Relaxed structures from a DFT study of these cases:
- solid Mo(C6H8N)3 (C6H8N has SMILES Cc1ccc(C)[n-]1); molecular crystal
- gaseous Mo(C6H8N)3 (C6H8N has SMILES Cc1ccc(C)[n-]1)

They can include metastable forms, forms that only their symmetry keeps from distorting, and reference structures, such as a clean host or a free molecule. Many lattices were held, and may come from another functional.

The crystal (Mo(C6H8N)3, net moment 8 μB), relaxed in rev-vdW-DF2 with the lattice free:
{"group": "P2_1/c", "cell": {"a": 14.648, "b": 12.882, "c": 18.844, "beta": 109.44}, "sites": [["C", "4e", 0.0028, 0.1339, 0.7725], ["C", "4e", 0.0162, 0.056, 0.826], ["C", "4e", 0.0256, 0.0119, 0.6161], ["C", "4e", 0.0381, 0.5974, 0.9259], ["C", "4e", 0.0578, 0.019, 0.2044], ["C", "4e", 0.0581, 0.6348, 0.4941], ["C", "4e", 0.0584, 0.2321, 0.7772], ["C", "4e", 0.0776, 0.7413, 0.4711], ["C", "4e", 0.1139, 0.5152, 0.7756], ["C", "4e", 0.1334, 0.5899, 0.9775], ["C", "4e", 0.1592, 0.6927, 0.0067], ["C", "4e", 0.169, 0.6492, 0.313], ["C", "4e", 0.1771, 0.2319, 0.4866], ["C", "4e", 0.2009, 0.0353, 0.3301], ["C", "4e", 0.2027, 0.7188, 0.7197], ["C", "4e", 0.21, 0.6346, 0.3927], ["C", "4e", 0.2147, 0.7376, 0.2955], ["C", "4e", 0.2334, 0.2375, 0.6853], ["C", "4e", 0.26, 0.0746, 0.1444], ["C", "4e", 0.2662, 0.2045, 0.9984], ["C", "4e", 0.2805, 0.7156, 0.4201], ["C", "4e", 0.2832, 0.1266, 0.9533], ["C", "4e", 0.2907, 0.1739, 0.1859], ["C", "4e", 0.2944, 0.1671, 0.7397], ["C", "4e", 0.3215, 0.567, 0.1857], ["C", "4e", 0.3581, 0.7228, 0.4949], ["C", "4e", 0.376, 0.0098, 0.6561], ["C", "4e", 0.3773, 0.0859, 0.9916], ["C", "4e", 0.3872, 0.2168, 0.7708], ["C", "4e", 0.4148, 0.1411, 0.0584], ["C", "4e", 0.4167, 0.1099, 0.4876], ["C", "4e", 0.4215, 0.0824, 0.5654], ["C", "4e", 0.4694, 0.1898, 0.8397], ["C", "4e", 0.4729, 0.0479, 0.6914], ["C", "4e", 0.4913, 0.6262, 0.3791], ["C", "4e", 0.4987, 0.594, 0.8673], ["H", "4e", 0.0111, 0.5903, 0.4459], ["H", "4e", 0.017, 0.0572, 0.3807], ["H", "4e", 0.0218, 0.64, 0.5369], ["H", "4e", 0.0264, 0.2014, 0.2978], ["H", "4e", 0.0612, 0.2453, 0.2217], ["H", "4e", 0.0681, 0.0368, 0.6736], ["H", "4e", 0.0692, 0.091, 0.1783], ["H", "4e", 0.0728, 0.0548, 0.8809], ["H", "4e", 0.076, 0.5095, 0.0861], ["H", "4e", 0.1124, 0.6019, 0.2744], ["H", "4e", 0.1247, 0.2463, 0.4302], ["H", "4e", 0.1259, 0.5914, 0.5195], ["H", "4e", 0.1334, 0.2232, 0.8155], ["H", "4e", 0.1406, 0.2498, 0.528], ["H", "4e", 0.1493, 0.7364, 0.1752], ["H", "4e", 0.1576, 0.226, 0.651], ["H", "4e", 0.1795, 0.5215, 0.9935], ["H", "4e", 0.1799, 0.637, 0.7152], ["H", "4e", 0.1892, 0.0593, 0.3827], ["H", "4e", 0.1935, 0.148, 0.4923], ["H", "4e", 0.1942, 0.0852, 0.0954], ["H", "4e", 0.1966, 0.5701, 0.4251], ["H", "4e", 0.2198, 0.1057, 0.3047], ["H", "4e", 0.2258, 0.7148, 0.0506], ["H", "4e", 0.2335, 0.1025, 0.8987], ["H", "4e", 0.2428, 0.557, 0.1594], ["H", "4e", 0.2435, 0.0182, 0.1825], ["H", "4e", 0.2642, 0.517, 0.8465], ["H", "4e", 0.2723, 0.0937, 0.7577], ["H", "4e", 0.2732, 0.7223, 0.7104], ["H", "4e", 0.3175, 0.0428, 0.1252], ["H", "4e", 0.3402, 0.6741, 0.5365], ["H", "4e", 0.3404, 0.6461, 0.1726], ["H", "4e", 0.3406, 0.562, 0.2472], ["H", "4e", 0.3536, 0.1591, 0.4592], ["H", "4e", 0.3691, 0.6965, 0.0155], ["H", "4e", 0.41, 0.0381, 0.4544], ["H", "4e", 0.4139, 0.023, 0.9734], ["H", "4e", 0.4272, 0.6937, 0.491], ["H", "4e", 0.4288, 0.629, 0.8621], ["H", "4e", 0.445, 0.6961, 0.3678], ["H", "4e", 0.4499, 0.5627, 0.393], ["H", "4e", 0.4577, 0.2253, 0.8892], ["H", "4e", 0.4621, 0.7195, 0.6646], ["H", "4e", 0.4756, 0.1055, 0.8495], ["H", "4e", 0.481, 0.5351, 0.7507], ["H", "4e", 0.4827, 0.1507, 0.4882], ["H", "4e", 0.4967, 0.1073, 0.1743], ["Mo", "4e", 0.1381, 0.7087, 0.8832], ["Mo", "4e", 0.3676, 0.1805, 0.6525], ["N", "4e", 0.0046, 0.699, 0.9197], ["N", "4e", 0.0768, 0.6093, 0.7899], ["N", "4e", 0.2805, 0.7193, 0.8599], ["N", "4e", 0.3443, 0.0344, 0.5788], ["N", "4e", 0.3471, 0.2141, 0.0624], ["N", "4e", 0.3844, 0.1867, 0.2352]]}

A free molecule (18 C, 24 H, 1 Mo and 3 N atoms, net moment 1 μB), relaxed in rev-vdW-DF2:
46
pbc="F F F"
H -3.399 -2.311 2.158
H -2.767 -3.727 -0.101
H -2.395 -0.144 3.334
H -2.207 1.097 2.08
H -0.765 0.363 2.812
H 0.442 -2.825 -1.491
H -0.537 -1.638 -2.378
H -1.129 -3.308 -2.158
H 1.854 0.88 -3.365
H 2.505 2.364 -2.599
H 1.216 2.475 -3.821
H -2.855 -0.323 -1.36
H -3.373 0.904 -0.17
H -3.479 1.253 -1.921
H 1.923 -2.777 2.44
H 1.025 -3.204 0.954
H 0.23 -2.248 2.236
H 1.854 2.752 2.127
H 2.988 3.016 0.766
H 3.531 2.175 2.237
H 0.996 3.399 -0.396
H -1.497 2.791 0.55
H 2.514 -1.795 -0.89
H 3.309 0.817 -1.041
C -2.643 -2.063 1.415
C -2.318 -2.795 0.24
C -1.819 -0.948 1.448
C -1.301 -2.109 -0.407
N -0.992 -0.971 0.331
N -0.582 0.962 -2.107
N 1.609 0.044 1.764
C -1.788 0.148 2.464
C -0.594 -2.48 -1.669
C 1.595 1.875 -2.976
C -2.881 0.753 -1.14
C 1.178 -2.421 1.708
C 2.679 2.31 1.55
C 0.33 2.627 -0.774
C -0.99 2.333 -0.295
C 2.336 -1.015 -0.154
C 2.723 0.363 -0.245
C 0.546 1.781 -1.917
C -1.512 1.335 -1.148
C 1.684 -1.166 1.091
C 2.284 0.991 0.973
Mo 0.471 0.461 -0.157
